interstitial H near the interface of amorphous HfO2 on monolayer WS2, 0.4 Å into the monolayer WS2 from interface 1, bonded to 1 O at charge +1, bonded to 1 Hf at charge -1 by HSE06+D3(BJ) (remark: one site in one model; a metastable level; its depth differs with its charge; this method missed its lab check) → defect level (0/-1) above the valence band edge of monolayer WS2 0.64 eV, (0/-1) transition level below the conduction band minimum of monolayer WS2 1.43 eV, E(0/-1) − E_V, with E_V of amorphous HfO2 1.89 eV, separation between the amorphous HfO2 conduction-band edge and the 0/-1 trap level, E_C − E_t 3.66 eV
aqueous cleavage of the Si-O bond of Si(NH2)(OH)2-OSiH3 (a cluster model of silicon oxynitride) by HO2⁻ (keeping its O-O bond), 3 added explicit waters, c(etchant) = 1 mol/L, along the associative path by B3LYP-D4/C-PCM (remark: this method missed its lab check) → ΔG at 25 °C from the lower to the upper of the two points defining the ωB97M-V barrier 58.7 kJ/mol
reactant-side complex (gas-phase oxidative addition, NiCl2 + HI → NiHCl2I), spin triplet by PBE0-D3(BJ)//ωB97X-D3(BJ) (remark: not checked against measurements) → relative enthalpy at 298 K (vs. separated reactants) -46.0 kJ/mol
cubic RuAl [Pm-3m, no. 221], F-O complex (off-center substitutional F at the Ru site, interstitial O), CsCl type structure, 108-site supercell, 4.54 Å apart, sharing no host neighbours, F beside 2 Al, O beside 2 Al and 4 Ru by r²SCAN (remark: not checked against measurements; may include binding to the vacancy beside F; may not be converged with the k-mesh) → binding energy E_b (positive values indicate an attractive interaction) -0.013 eV
Mo(110), with half a layer of O in threefold hollows (2×1), C atom (in C6H6, which has no bond to the surface; bonded to H and 2 C; one of 6 alike) of reacted (benzene)(1,3-cyclohexadiene)ruthenium (split into C6H8Ru (on Mo and O) and C6H6 (with no bond to the surface)), coverage 0.89 per nm² by r2SCAN ΔSCF on r2SCAN+rVV10 geometries (remark: not checked against measurements; other products may be lower) → initial-state part of the C 1s shift (relative to C bonded to H, 2 C and Ru in gaseous Ru(C6H6)(chd), a mean over 6 such atoms, after adding the adsorbate-free surface's work function) 0.58 eV
a-InGaZnO4 with 6.9 surface OH sites per nm², band of the Si-O stretch of OH bonded to Si (mixed with the bend of OH bonded to Ga and In; bend of OH bonded to two Zn; one mode per cell) at the reacting site after the step O-SiH3* + H2O → O-SiH2(OH)* + H2 (earlier: SiH3(NiPr2) binds at O-H and loses NiPr2 as HNiPr2), 1.2 nm² surface cell by r2SCAN+rVV10 (remark: not checked against measurements; one small patch, and a learned potential made the glass; the product may have lower forms) → out-of-plane IR intensity per cell 4.7 km/mol
W(CH3)5(OH) + H2O → W(CH3)4(OH)2 + CH4 protolysis transition state in the gas phase, along the singlet reaction coordinate by ωB97X-D3(BJ) → unsigned imaginary frequency ν_i 1259 cm^-1, Hirshfeld partial charge summed over the first reactant's atoms 0.04 e
bare NiSi (010) substrate (Pnma axes, b < a, c), N atom (bonded to 2 C and Zr) of intact adsorbed ZrCp(NMe2)3, surface concentration Γ = 0.44 nm⁻² by r2SCAN+rVV10 (remark: the thin slab distorts; the surface is metastable, as it has a lower form; partly dissociated, with a bond stretched by over 18%) → nitrogen–carbon bond length 1.46 angstrom, nitrogen–zirconium bond length 2.08 angstrom, Δz above the uppermost heavy atom of the adsorbate-free surface 3.8 angstrom
CdTe, vacancy-H pair (V_Te–H_i), most stable geometry for each charge state by HSE06 (remark: the pair may not be bound; not checked against measurements) → relaxation volume ΔV_rel of the +3 charge state, Fermi energy at the valence band edge 63.5 Å^3, Ω_rel for q = +3 with E_F at the conduction-band minimum 104.9 Å^3, lower bound over defect orientations of the formation energy change per unit tensile biaxial strain in the (001) plane, charge +3, Fermi level at VBM -117 meV/%, biaxial strain coefficient of the defect formation energy ((001) plane, tensile positive), highest value over all orientations, charge state +3, Fermi energy at the valence-band edge -98 meV/%, strain derivative of the defect formation energy for uniaxial stress along [110] (tensile strain positive), charge state +3, E_F at the VBM, minimum over defect orientations -62 meV/%, formation energy change per unit tensile strain under [110] uniaxial stress, highest value over orientations, q = +3, E_F at the valence band maximum -44 meV/%
hexagonal La2O3 [P-3m1], N on O's site next to a vacancy of O, charge 0, spin 1/2, on the O site with 6 La at a mean 2.73 Å and the O site with 4 La at a mean 2.39 Å, about Cs symmetry, nucleus: N with 4 La at 2.33 to 2.41 Å, part of the defect, 4.62 Å from the atom with the most spin by r2SCAN on HSE06 geometries (remark: in a test radical the isotropic part was over 25% off the all-electron value) → ¹⁴N Fermi contact hyperfine constant 1.09 MHz, axial part b of the ¹⁴N hyperfine interaction (A∥ = a_iso + 2b) 0.36 MHz
indium zinc oxide (amorphous, 1 In per 5 Zn), O atom (bonded to 2 In and 2 Zn at 1.95 to 2.49 Å), quenched, defect-free, sample ID 6 by r²SCAN (remark: such values missed their lab check; a learned potential made the glass; the sign means little, as η is near 1) → ¹⁷O QCC (C_Q) 1.90 MHz, asymmetry parameter η of the electric field gradient tensor 0.93
gaseous Nb(iPr)Cl4, name: tetrachloro(isopropyl)niobium by ωB97M-V without VV10//ωB97X-D3(BJ) → permanent dipole moment 2.58 D
a single S adatom on Ni(100) by RPBE → distance to the closest Ni atom at the transition state for the easiest surface hop 2.10 angstrom, saddle-point height over the outermost atom of the clean surface, lowest-energy hopping path 1.70 angstrom, q_Bader at the saddle point of the easiest hop -0.49 e, adatom spin moment magnitude (Hirshfeld) at the lowest-barrier hopping saddle point 0.16 Bohr magnetons
triclinic ordered GeSe0.25S0.75 [P-1, no. 2], Gd replacing Ge, an ordered alloy, on the 2i site with 3 S neighbours at a mean 2.44 Å, with chemical potentials relative to the elements of 0 eV for Gd and 0 eV for Ge by r2SCAN+rVV10 with HSE06 band edges + a hydrogenic model with r2SCAN's band mass (remark: not converged with the cell's size; the guest's 4f shell is frozen; not checked against measurements) → E_form at the VBM (q = 0) -3.22 eV
hydroxylated monoclinic HfO2(-111), with 2.3 terminal OH and 2.3 bridging OH per nm², etch step *Hf + *OH + HF(g) + HF(g) → *Hf-F + HF(g) + H2O(g) (HF turning OH into H2O, with a second HF as the proton's relay), 1.31 nm² cell by HSE06-D3(BJ)//r2SCAN+rVV10 (remark: not checked against measurements; a better way to the gas may need less) → desorption energy of the two gaseous products together 2.28 eV
(111) face of bare aluminum, ordered monolayer of the phosphonic acid C11H25O3P (R-PO(OH)2 → RPO3H* + ½ H2, R = undecyl) by BEEF-vdW on rev-vdW-DF2 geometries (remark: this kind of calculation missed its lab check) → packing density with the lowest energy per molecule among 3.63, 4.15 and 4.84 3.63 molecules/nm²
gas-phase ligand exchange Co(tmeda)Cl2 + Al(CH3)3 → Co(tmeda)(CH3)Cl + Al(CH3)2Cl, tmeda: tetramethylethylenediamine by collision-limit rate theory on PW6B95-D3(BJ)//ωB97X-D3(BJ) (remark: not checked against measurements; no saddle was found, and the real rate may be far lower) → log10 of an upper limit on the rate constant (cm³ molecule⁻¹ s⁻¹) at 100 °C in the high-pressure limit -13.2, log10 of an upper limit on the rate constant (cm³ molecule⁻¹ s⁻¹) at 200 °C in the high-pressure limit -12.2, log10 of an upper limit on the rate constant (cm³ molecule⁻¹ s⁻¹) at 300 °C in the high-pressure limit -11.5, log10 of an upper limit on the rate constant (cm³ molecule⁻¹ s⁻¹) at 400 °C in the high-pressure limit -11.0
GaP, interstitial P, total magnetic moment 0 μB for q = +1 and 1 μB for q = 0, metastable configuration at q = +1 by HSE06 → (+/0) thermodynamic transition level above the valence band edge 0.45 eV, (+/0) thermodynamic transition level below the conduction band edge 1.81 eV
sulfur-doped SiGe (F-43m) with a dopant concentration of 7.3×10²⁰ atoms/cm³ (3.12% of the silicon replaced), non-SOC calculation, atomically ordered alloy, regular array of charge-neutral dopants, local symmetry -43m, undoped lattice constants from r2SCAN by HSE06 on r2SCAN geometries (remark: not checked against measurements) → theoretical host bandgap before doping 1.091 eV
CF* → C* + F* on N-precovered Ru(0001) (5.9 N atoms/nm²), supercell area of 1.02 nm² by harmonic transition-state theory on RPBE//rev-vdW-DF2 → log10 k_f(200 °C) in s⁻¹ -4.9, log10 k_f(300 °C) in s⁻¹ -1.8, log10 k_f(400 °C) in s⁻¹ 0.4, log10 k_b (s⁻¹ per site, unit coverages) at 300 °C 3.0
clean (111) surface of Cu, reaction Ti(NMe2)3* → Ti(NMe2)2* + NMe2* (further dissociation; following Ti(NMe2)4 → Ti(NMe2)3* + NMe2*; the grafted Ti is bonded to three Cu of the surface), 0.88 nm² supercell by r2SCAN+rVV10 (remark: not checked against measurements; a structure isn't fully relaxed; the saddle may be that of another motion) → activation energy E_a 1.52 eV, reverse barrier 0.11 eV
interstitial Mg in amorphous Y2O3, Fermi level in the centre of the gap by r2SCAN+rVV10 on r2SCAN geometries (remark: not checked against measurements; a learned potential made the glass) → equilibrium charge state 2 e
polar orthorhombic (Pca2_1) Hf0.5Zr0.5O2, La on 6.25% of cation sites, Gd on 6.25% of cation sites, compensating O vacancies on 3.12% of O sites, stress-free, one Hf14Zr14La2Gd2O62 SQS, monodomain, 1 = long axis, 3 = polarization direction with fluorite as the nonpolar reference by r2SCAN+rVV10 (remark: not checked against measurements) → d33 piezoelectric coefficient -1.9 pm/V, d31 piezoelectric coefficient 0.0 pm/V, d32 piezoelectric coefficient -2.3 pm/V, d15 piezoelectric coefficient 2.3 pm/V, d24 piezoelectric coefficient 9.2 pm/V, piezoelectric strain coefficient d33,f of a laterally clamped film, along c -2.73 pm/V
cubic ordered Mg0.125Zn0.875Se [F-43m, no. 216], Ta replacing Zn, ordered-alloy cell, site 4b, Se coordination number 4, mean interatomic distance to these Se atoms 2.47 Å by r2SCAN with HSE06 band edges (remark: spin-orbit coupling matters here, and is left out; less sure for a partly filled d or f shell; an unsure finite-size correction; the host's gap may be too narrow) → (3+/2+) thermodynamic transition level above the valence band edge 0.57 eV, (3+/2+) thermodynamic transition level below the conduction band edge 1.92 eV
rutile GeO2 [P42/mnm], Rh on Ge's site, in its lowest form at each charge by HSE06 (remark: not checked against measurements) → (0/-) thermodynamic transition level above the valence band edge 1.93 eV, pressure coefficient of the (0/-1) charge transition level with respect to the valence band edge 13 meV/GPa, linear pressure coefficient of E_CBM − ε(0/-1) 40 meV/GPa
hexagonal NbSi2 [P6222, no. 180], suspended (10-10)-oriented film, 1.2 nm in thickness,, 17 atomic planes, both surfaces truncated at the Si plane 0.66 Å above the next Si plane, current in the [1-210] direction at 300 K, site-projected within atomic spheres by r²SCAN → relative contribution of atomic layer 13 from the top (silicon) to the ballistic conductance 1.3 %, relative contribution of atomic layer 14 from the top (silicon) to the ballistic conductance 1.5 %, relative contribution of atomic layer 15 from the top (niobium) to the ballistic conductance 19.2 %, relative contribution of atomic layer 16 from the top (silicon) to the ballistic conductance 0.9 %, relative contribution of atomic layer 17 from the top (silicon) to the ballistic conductance 5.4 %
reaction Ir(acac)(CO)2* → Ir(CH3C(O)CHC(CH2)O)(CO)2* + H* on Ir(100), acac: acetylacetonate by optB88-vdW//rev-vdW-DF2 (remark: this method puts whole depositions too far uphill) → reaction energy at infinite separation of the adsorbed species -0.74 eV
interstitial C near the interface of nitrided SiO2 on the polar faces of 4H-SiC, 0.6 Å into the amorphous SiO2 from interface 2, the C face, (000-1), of 4H-SiC against nitrided SiO2, bonded to 1 N + 1 O + 1 Si at charge +2, bonded to 1 N + 1 O + 2 Si at charge -2 by HSE06 (remark: one site in one model; its depth differs with its charge) → integrated spin density in charge state +1 1 Bohr magnetons, shortest bond length of the C atom, to N, charge state +1 1.215 angstrom, atomic charge of C in the intrinsic atomic orbital basis, charge state +1 -0.21 e, largest atomic Hirshfeld spin population, on N, charge state +1 0.48 Bohr magnetons
elementary step SiH3N(CH3)2* → N(CH3)2* + SiH3* on CoSi(100) (Co/Si termination) precovered with 2.6 acetylacetonate per nm², 1.56 nm² cell, acac: acetylacetonate by harmonic transition-state theory on r2SCAN+rVV10//rev-vdW-DF2 (remark: the same calculation in rev-vdW-DF2 missed its lab check on clean surfaces' barriers; it may split as it lands; the energy of spin polarization is rev-vdW-DF2's; only an estimate, as no saddle converged; the slab's lower magnetic state isn't used; may be too fast, as any rise to the separated fragments isn't counted) → log10 k_f(200 °C) in s⁻¹ -4.9, log10 k_f(300 °C) in s⁻¹ -2.3, log10 k_f(400 °C) in s⁻¹ -0.5
amorphous In-Ga oxide (In:Ga = 1:2), O atom (bonded to 1 In and 2 Ga; 3.21 Å from the defect) at an O vacancy holding one H (charge -1; as H on metal; the missing O was bonded to 1 In and 2 Ga; nearest metals Ga at 1.6 Å, In at 1.7 Å, Ga at 2.1 Å, Ga at 3.2 Å and Ga at 3.8 Å) by HSE06 on r2SCAN geometries (remark: such values missed their lab check; a learned potential made the glass; metals trap two of the electrons, and in HSE06 such forms are almost never as stable as charge +1) → ¹⁷O QCC (C_Q) 4.88 MHz
free-standing (001) slab of monoclinic (P21/c) ZrO2 with 6 cation layers, 1 La_Zr and 1 H_i in a bare 2×1 cell of 54 Å², dopants in the first subsurface cation layer by r2SCAN+rVV10 (remark: not checked against measurements) → mean effective coordination number (ECoN) of La 6.8, average La–ligand distance in the first coordination shell 2.421 angstrom, average Bader effective charge of La 2.15 e, shortest lanthanum–hydrogen distance 3.06 angstrom, mean per-bond change in bond vector at large distances from the dopants 0.02 angstrom
bare (10-10)-oriented AlN surface, ordered monolayer of the carboxylic acid C12H25NO2 (R-COOH → RCOO* + H*, R = 11-aminoundecyl, H* on a surface anion), grafting density 4.32 molecules/nm², 2 per simulation cell by rev-vdW-DF2 (remark: this kind of calculation missed its lab check) → monolayer thickness d between the uppermost atoms of the uncoated substrate and of the molecules, neglecting H 14.2 angstrom